Calculated properties

Formula & Space group & Functional & Remark & Result \\
\hline
In2ZnTe2S2 & P1 & r2SCAN with spin–orbit coupling & - & σ/τ at zero doping and T = 900 K 0.0012 ×10¹⁸ per Ω m s \\
Cd2P3I & C2/c & HSE06 with spin–orbit coupling & - & σ/τ at zero doping and T = 900 K 0.00012 ×10¹⁸ per Ω m s \\
skutterudite iridium triantimonide & - & r2SCAN with spin–orbit coupling & The undoped crystal's own electrons and holes change the coefficient by 10 μV/K or more up to 10¹⁸ per cm³ at 600 K and up to 10¹⁸ at 900 K, and the second set's often at heavier doping and lower temperature too. Those values hang on the gap, and on giving electrons and holes the same relaxation time. HSE06 gives these bands a gap of 0.70 eV & σ/τ at zero doping and T = 300 K 0.00054 ×10¹⁸ per Ω m s; σ/τ at zero doping and T = 600 K 0.058 ×10¹⁸ per Ω m s; σ/τ at zero doping and T = 900 K 0.39 ×10¹⁸ per Ω m s \\
BaAs2P & C2/m & HSE06 with spin–orbit coupling & - & σ/τ at zero doping and T = 600 K 0.00093 ×10¹⁸ per Ω m s; σ/τ at zero doping and T = 900 K 0.030 ×10¹⁸ per Ω m s \\